At the PBEsol level, a neutral B interstitial in Mn2Rh6B [Fm-3m] (36-atom cell) (remark: doubtful: the result may have an error that comes from the set-up or the analysis) shows a largest spin moment on one atom of 3.535 μB.
According to r2SCAN+rVV10, a neutral nitrogen interstitial in Nb3MoCo8 [P3m1] (vs. pure elements, 36 atoms/cell) (remark: doubtful: it includes the strain energy of another functional's geometry) has a formation energy of -0.28 eV.